Calculated properties

MgPbP2 (space group I-42d), +1.6% uniaxial strain along [001] by GLLB-SC -> hole mass (harmonic mean over directions) 0.263 m_e
Se (space group C2/c, no. 15), at 2 GPa by TASK -> hole mass (harmonic mean over directions) 0.306 m_e [expt.: Se (trigonal, P3121) at ambient pressure: hole mass = 1.4 m_e (density-of-states)]
GaAlSe<sub>3</sub> (space group Cmc2<sub>1</sub>, no. 36), +2% uniaxial strain along [001], other dimensions held by rev-vdW-DF2 -> hole mass (harmonic mean over directions) 0.664 m_e, energy relative to the unstrained cell 3.257 meV/atom, uniaxial stress, positive in tension 2.266 GPa
SbF<sub>3</sub> (space group P6<sub>3</sub>/mmc, no. 194) by TASK (remark: doubtful) -> hole mass (harmonic mean over directions) 1.774 m_e
Cs<sub>2</sub>PbF<sub>2</sub>Cl<sub>4</sub> (space group I4/mmm, no. 139) by DFT (PBEsol) (remark: doubtful) -> hole mass (harmonic mean over directions) 1.346 m_e
Pb<sub>3</sub>Sn<sub>3</sub>S<sub>2</sub>Se<sub>4</sub> (space group P-3m1, no. 164) by HSE06 hybrid DFT (remark: doubtful: the gap is so narrow that the bands may be inverted) -> hole mass (harmonic mean over directions) 0.106 m_e
Mg<sub>2</sub>RuH<sub>6</sub> (space group Fm-3m, no. 225) by r2SCAN meta-GGA (remark: doubtful) -> hole mass (harmonic mean over directions) 7.042 m_e
HfO<sub>2</sub> (space group Pmn2<sub>1</sub>, no. 31), +1.12% shear strain between [100] and [010] by TASK (remark: doubtful) -> hole mass (harmonic mean over directions) 3.356 m_e
C<sub>4</sub>H<sub>4</sub>N<sub>2</sub>O<sub>3</sub> (space group P-1, no. 2), at 6 GPa by r2SCAN+D4 -> hole mass (harmonic mean over directions) 2.440 m_e
Na2NbVS4 (space group P-6m2) by r2SCAN meta-GGA (remark: doubtful: the gap is so narrow that the bands may be inverted) -> hole mass (harmonic mean over directions) 0.893 m_e
Ga4AlAsP4 (space group Imm2) by SCAN+rVV10 -> hole mass (harmonic mean over directions) 0.240 m_e
AlGaPbBr<sub>6</sub> (space group R3, no. 146), +1% uniaxial strain along [11-20] by r2SCAN+D3(BJ) -> hole mass (harmonic mean over directions) 1.175 m_e, energy relative to the unstrained cell 0.103 meV/atom, uniaxial stress, positive in tension 0.142 GPa
AgAu<sub>3</sub>Al<sub>4</sub>O<sub>8</sub> (space group R-3m, no. 166) by AM05 -> hole mass (harmonic mean over directions) 0.389 m_e
beta-PbO, +3.6% biaxial strain in the (100) plane by rev-vdW-DF2 -> hole mass (harmonic mean over directions) 2.162 m_e, mean in-plane stress, positive in tension 2.684 GPa
AuRhO2 (space group R-3m) by DFT-LDA -> hole mass (harmonic mean over directions) 2.101 m_e
double perovskite LiLa<sub>2</sub>NbO<sub>6</sub> by DFT (PBEsol) (remark: doubtful) -> hole mass (harmonic mean over directions) 2.357 m_e
Mg3Al2SiO8 (space group Cm), +1% biaxial strain in the (010) plane, other dimensions held by r2SCAN meta-GGA -> hole mass (harmonic mean over directions) 3.475 m_e, energy relative to the unstrained cell 2.004 meV/atom, mean in-plane stress, positive in tension 3.668 GPa
C<sub>22</sub>H<sub>24</sub>S<sub>2</sub> (space group P-1, no. 2) by r2SCAN+D3(BJ) (remark: doubtful) -> hole mass (harmonic mean over directions) 3.382 m_e
C<sub>4</sub>Si (space group R3m, no. 160), +2.4% uniaxial strain along [0001], other dimensions held by GFN1-xTB (tight binding) -> hole mass (harmonic mean over directions) 0.928 m_e
GaVO4 (space group C2/m) by SCAN -> hole mass (harmonic mean over directions) 2.146 m_e
In<sub>3</sub>GaP<sub>3</sub>Sb (space group Cm, no. 8) by LAK (remark: doubtful: the gap is so narrow that the bands may be inverted) -> hole mass (harmonic mean over directions) 0.153 m_e
C2ClNO (space group P-1), at 0.5 GPa by HSE06+D3 (remark: doubtful) -> hole mass (harmonic mean over directions) 4.849 m_e
Ag2SiSe3 (space group Cmc21) by DFT (PBEsol) -> hole mass (harmonic mean over directions) 0.608 m_e, shear modulus (Hill average) 14.70 GPa, Young's modulus (Hill average) 40.42 GPa, Poisson's ratio (Hill average) 0.375, longitudinal speed of sound in a polycrystal 3.637 km/s
Mo<sub>3</sub>WTe<sub>8</sub> (space group Imm2, no. 44) by rev-vdW-DF2 (remark: doubtful) -> hole mass (harmonic mean over directions) 1.525 m_e